Computed values

α-quartz silica, boron interstitial (B_i), charge +2, spin 1/2, about C1 symmetry, nucleus: O with 1 B at 1.54 Å and 2 Si at 1.71 to 1.76 Å, 1.54 Å from the atom with the most spin by r2SCAN on HSE06 geometries (remark: this charge is never the stable one) -> quadrupole coupling eQVzz/h of ¹⁷O 6.22 MHz, net spin on the atom (in its Voronoi cell) 0.038 electrons
MgO (Fm-3m), C on O's site, charge +3, spin 1/2, about Cs symmetry, nucleus: O with 6 Mg at 1.99 to 2.15 Å, 3.94 Å from the atom with the most spin, mean of 2 alike by r2SCAN on HSE06 geometries (remark: this charge is never the stable one) -> quadrupole coupling eQVzz/h of ¹⁷O -0.43 MHz, net spin on the atom (in its Voronoi cell) 0.002 electrons
rutile titanium dioxide (P42/mnm, no. 136), oxygen vacancy defect (Vac_O), charge 0, spin 1, about C1 symmetry, nucleus: O with 3 Ti at 1.87 to 2.00 Å, 4.04 Å from the atom with the most spin by DD-PBE0 on HSE06 geometries (remark: the sign means little, as η is near 1) -> quadrupole coupling eQVzz/h of ¹⁷O -1.23 MHz
monoclinic zirconia, iron incorporated on the zirconium sublattice (Fe_Zr), charge +2, spin 3, about C1 symmetry, nucleus: O with 3 Zr at 2.15 to 2.24 Å, 2.94 Å from the atom with the most spin by r2SCAN on HSE06 geometries -> quadrupole coupling eQVzz/h of ¹⁷O -11.4 MHz, net spin on the atom (in its Voronoi cell) 0.707 electrons
zircon-type hafnium silicate, oxygen vacancy defect (Vac_O), charge -1, spin 1/2, about Cs symmetry, nucleus: O with 1 Si at 1.69 Å and 2 Hf at 2.09 to 2.23 Å, 3.94 Å from the atom with the most spin, mean of 2 alike by PBEsol on HSE06 geometries (remark: this charge is never the stable one; the sign means little, as η is near 1) -> quadrupole coupling eQVzz/h of ¹⁷O 2.54 MHz
monoclinic hafnium oxide (P21/c, no. 14), oxygen vacancy defect complexed with tin incorporated on the hafnium sublattice (Vac_O–Sn_Hf), charge -1, spin 1/2, on the O site with 3 Hf at a mean 2.08 Å, about C1 symmetry, nucleus: O with 3 Hf at 2.07 to 2.15 Å, 2.89 Å from the atom with the most spin by r2SCAN on HSE06 geometries -> quadrupole coupling eQVzz/h of ¹⁷O 0.73 MHz, net spin on the atom (in its Voronoi cell) 0.034 electrons
disilicon dinitride oxide (Cmc21, no. 36), antisite nitrogen on the oxygen sublattice (N_O), charge 0, spin 1/2, about Cs symmetry, nucleus: O with 2 Si at 1.62 Å, 5.19 Å from the atom with the most spin, mean of 2 alike by r2SCAN on HSE06 geometries -> quadrupole coupling eQVzz/h of ¹⁷O -5.06 MHz, net spin on the atom (in its Voronoi cell) 0.003 electrons
α-Al2O3 (R-3c), C on Al's site next to a vacancy of O, charge 0, spin 1/2, about C1 symmetry, nucleus: O with 4 Al at 1.80 to 2.03 Å, 2.41 Å from the atom with the most spin by r2SCAN on HSE06 geometries (remark: this charge is never the stable one) -> quadrupole coupling eQVzz/h of ¹⁷O 2.62 MHz, net spin on the atom (in its Voronoi cell) 0.040 electrons